DFT results

Calculations on hexagonal palladium gold antimonide Pd₆AuSb (space group P6̄m2, hexagonal) with r2SCAN yield an optical absorption per unit volume of a small spherical particle in water between 400 and 700 nm of 17 μm²/μm³ and an optical absorption per unit volume of a small spherical particle in water between 700 and 1350 nm of 4.4 μm²/μm³.
With r2SCAN, we obtain for orthorhombic intermetallic ZrNiZn₄ (space group Pmma, orthorhombic) an optical absorption per unit volume of a small spherical particle in water between 400 and 700 nm of 14 μm²/μm³ and an optical absorption per unit volume of a small spherical particle in water between 700 and 1350 nm of 4.9 μm²/μm³.
Calculations on monoclinic intermetallic Ca₂Cu₂Zn₃ (space group C2/m, monoclinic) with r2SCAN yield an optical absorption per unit volume of a small spherical particle in water between 400 and 700 nm of 28 μm²/μm³ and an optical absorption per unit volume of a small spherical particle in water between 700 and 1350 nm of 4.1 μm²/μm³.
Calculations on orthorhombic intermetallic Mg₂Zn₅Ga₄ (space group Immm, orthorhombic) with r2SCAN yield an optical absorption per unit volume of a small spherical particle in water between 400 and 700 nm of 6.4 μm²/μm³ and an optical absorption per unit volume of a small spherical particle in water between 700 and 1350 nm of 2.3 μm²/μm³.
Calculations on cubic gold hafnium telluride Au₃HfTe₄ (space group P4̄3m, cubic) with r²SCAN+rVV10 yield an optical absorption per unit volume of a small spherical particle in water between 400 and 700 nm of 8.2 μm²/μm³ and an optical absorption per unit volume of a small spherical particle in water between 700 and 1350 nm of 7.4 μm²/μm³.
With r2SCAN, we obtain for hexagonal hafnium indium boride Hf₂InB (space group P6₃/mmc, hexagonal) an optical absorption per unit volume of a small spherical particle in water between 400 and 700 nm of 16 μm²/μm³ and an optical absorption per unit volume of a small spherical particle in water between 700 and 1350 nm of 7.7 μm²/μm³.
With r2SCAN, we obtain for orthorhombic hafnium cobalt boride Hf₃CoB₇ (space group Cmcm, orthorhombic) an optical absorption per unit volume of a small spherical particle in water between 400 and 700 nm of 14 μm²/μm³ and an optical absorption per unit volume of a small spherical particle in water between 700 and 1350 nm of 5.9 μm²/μm³.
Calculations on orthorhombic intermetallic ZrTi₂Co (space group Cmcm, orthorhombic) with r2SCAN yield an optical absorption per unit volume of a small spherical particle in water between 400 and 700 nm of 11 μm²/μm³ and an optical absorption per unit volume of a small spherical particle in water between 700 and 1350 nm of 3.9 μm²/μm³.
Calculations on orthorhombic strontium zinc germanide Sr₂ZnGe₃ (space group Fmmm, orthorhombic) with r2SCAN yield an optical absorption per unit volume of a small spherical particle in water between 400 and 700 nm of 13 μm²/μm³ and an optical absorption per unit volume of a small spherical particle in water between 700 and 1350 nm of 9.8 μm²/μm³.
With r2SCAN, we obtain for rhombohedral intermetallic SrRhPt₂Ga₄ (space group R3̄m, rhombohedral) an optical absorption per unit volume of a small spherical particle in water between 400 and 700 nm of 22 μm²/μm³ and an optical absorption per unit volume of a small spherical particle in water between 700 and 1350 nm of 6.0 μm²/μm³.
Calculations on hexagonal intermetallic MnPtGa (space group P6̄2m, hexagonal) with r2SCAN yield an optical absorption per unit volume of a small spherical particle in water between 400 and 700 nm of 16 μm²/μm³ and an optical absorption per unit volume of a small spherical particle in water between 700 and 1350 nm of 7.2 μm²/μm³.
Calculations on La3Zn3Ga8 (space group C2/m) with r2SCAN yield an optical absorption per unit volume of a small spherical particle in water between 400 and 700 nm of 12 μm²/μm³ and an optical absorption per unit volume of a small spherical particle in water between 700 and 1350 nm of 4.0 μm²/μm³.
Calculations on AgNbS3 (space group Cmcm) with r2SCAN yield an optical absorption per unit volume of a small spherical particle in water between 400 and 700 nm of 6.4 μm²/μm³ and an optical absorption per unit volume of a small spherical particle in water between 700 and 1350 nm of 1.5 μm²/μm³.
With r²SCAN+rVV10, we obtain for Ca2AuSb (space group Amm2) an optical absorption per unit volume of a small spherical particle in water between 400 and 700 nm of 11 μm²/μm³ and an optical absorption per unit volume of a small spherical particle in water between 700 and 1350 nm of 3.7 μm²/μm³.
Calculations on tetragonal intermetallic Sr₂CaGa (space group P4/mmm, tetragonal) with r2SCAN yield an optical absorption per unit volume of a small spherical particle in water between 400 and 700 nm of 54 μm²/μm³ and an optical absorption per unit volume of a small spherical particle in water between 700 and 1350 nm of 5.9 μm²/μm³.
Calculations on SrMg4Ir2 (space group P42/mnm) with r2SCAN yield an optical absorption per unit volume of a small spherical particle in water between 400 and 700 nm of 17 μm²/μm³ and an optical absorption per unit volume of a small spherical particle in water between 700 and 1350 nm of 5.2 μm²/μm³.
With r2SCAN, we obtain for tetragonal intermetallic Y₂RuAg (space group P4/mmm, tetragonal) an optical absorption per unit volume of a small spherical particle in water between 400 and 700 nm of 20 μm²/μm³ and an optical absorption per unit volume of a small spherical particle in water between 700 and 1350 nm of 6.8 μm²/μm³.
With r²SCAN+rVV10, we obtain for As16Te3 (space group R-3m) an optical absorption per unit volume of a small spherical particle in water between 400 and 700 nm of 7.5 μm²/μm³ and an optical absorption per unit volume of a small spherical particle in water between 700 and 1350 nm of 2.7 μm²/μm³.
Calculations on cubic intermetallic PdPtAl₂ (space group Fm3̄m, cubic) with r2SCAN yield an optical absorption per unit volume of a small spherical particle in water between 400 and 700 nm of 31 μm²/μm³ and an optical absorption per unit volume of a small spherical particle in water between 700 and 1350 nm of 1.2 μm²/μm³.
Calculations on triclinic intermetallic Pd₄Cu₄Ag (space group P1̄, triclinic) with r2SCAN yield an optical absorption per unit volume of a small spherical particle in water between 400 and 700 nm of 20 μm²/μm³ and an optical absorption per unit volume of a small spherical particle in water between 700 and 1350 nm of 4.6 μm²/μm³.
Calculations on tetragonal strontium silver indium germanide Sr₂Ag₄InGe₃ (space group P4̄m2, tetragonal) with r2SCAN yield an optical absorption per unit volume of a small spherical particle in water between 400 and 700 nm of 29 μm²/μm³ and an optical absorption per unit volume of a small spherical particle in water between 700 and 1350 nm of 5.3 μm²/μm³.
With r2SCAN, we obtain for tetragonal intermetallic V₃Cr₂Au (space group P4/mmm, tetragonal) an optical absorption per unit volume of a small spherical particle in water between 400 and 700 nm of 8.9 μm²/μm³ and an optical absorption per unit volume of a small spherical particle in water between 700 and 1350 nm of 4.0 μm²/μm³.
With r2SCAN, we obtain for tetragonal intermetallic MgNi₄Sn₆ (space group I4̄2m, tetragonal) an optical absorption per unit volume of a small spherical particle in water between 400 and 700 nm of 14 μm²/μm³ and an optical absorption per unit volume of a small spherical particle in water between 700 and 1350 nm of 5.9 μm²/μm³.
Calculations on hexagonal intermetallic CaNi₄Ga₆ (space group P6̄m2, hexagonal) with r2SCAN yield an optical absorption per unit volume of a small spherical particle in water between 400 and 700 nm of 20 μm²/μm³ and an optical absorption per unit volume of a small spherical particle in water between 700 and 1350 nm of 3.7 μm²/μm³.
Calculations on hexagonal platinum tin antimonide Pt₂SnSb (space group P6̄m2, hexagonal) with r2SCAN yield an optical absorption per unit volume of a small spherical particle in water between 400 and 700 nm of 19 μm²/μm³ and an optical absorption per unit volume of a small spherical particle in water between 700 and 1350 nm of 5.4 μm²/μm³.
With r2SCAN, we obtain for Hf2GeSi (space group Amm2) an optical absorption per unit volume of a small spherical particle in water between 400 and 700 nm of 14 μm²/μm³ and an optical absorption per unit volume of a small spherical particle in water between 700 and 1350 nm of 5.5 μm²/μm³.
Calculations on orthorhombic intermetallic Mg₆Rh₅Ir (space group Immm, orthorhombic) with r2SCAN yield an optical absorption per unit volume of a small spherical particle in water between 400 and 700 nm of 27 μm²/μm³ and an optical absorption per unit volume of a small spherical particle in water between 700 and 1350 nm of 4.6 μm²/μm³.
With r2SCAN, we obtain for orthorhombic intermetallic Sr₃Au₄ (space group Immm, orthorhombic) an optical absorption per unit volume of a small spherical particle in water between 400 and 700 nm of 25 μm²/μm³ and an optical absorption per unit volume of a small spherical particle in water between 700 and 1350 nm of 11 μm²/μm³.
With r2SCAN, we obtain for tetragonal intermetallic Ta₃W (space group P4/mmm, tetragonal) an optical absorption per unit volume of a small spherical particle in water between 400 and 700 nm of 15 μm²/μm³ and an optical absorption per unit volume of a small spherical particle in water between 700 and 1350 nm of 5.8 μm²/μm³.
With r2SCAN, we obtain for tetragonal intermetallic V₂ZnGa (space group P4/mmm, tetragonal) an optical absorption per unit volume of a small spherical particle in water between 400 and 700 nm of 9.4 μm²/μm³ and an optical absorption per unit volume of a small spherical particle in water between 700 and 1350 nm of 4.0 μm²/μm³.
Calculations on monoclinic rhodium tin sulfide RhSnS₄ (space group C2/m, monoclinic) with r²SCAN+rVV10 yield an optical absorption per unit volume of a small spherical particle in water between 400 and 700 nm of 5.9 μm²/μm³ and an optical absorption per unit volume of a small spherical particle in water between 700 and 1350 nm of 9.7 μm²/μm³.
With r2SCAN, we obtain for NbRh6Sn (space group P4/mmm) an optical absorption per unit volume of a small spherical particle in water between 400 and 700 nm of 8.0 μm²/μm³ and an optical absorption per unit volume of a small spherical particle in water between 700 and 1350 nm of 2.9 μm²/μm³.